silanol-terminated SiO$_2$ (α-cristobalite, (101) face) with 4.9 single ≡Si–OH sites per nm², C atom (in C7H11Ru; bonded to 2 H, C and Ru; one of 2 alike) of the adsorbed product of the step O-H* + Ru(EtCp)(dmpd) → O-Ru(dmpd)* + EtCpH (dmpd = 2,4-dimethylpentadienyl), at a coverage of 0.61/nm²; PBEsol ΔSCF on r2SCAN+rVV10 geometries (remark: its lab check passed, but had no case like this; the product may have lower forms); C 1s core-electron binding energy (CEBE) from the adsorbate-free substrate's vacuum level on a scale anchored to one measured line 289.78 eV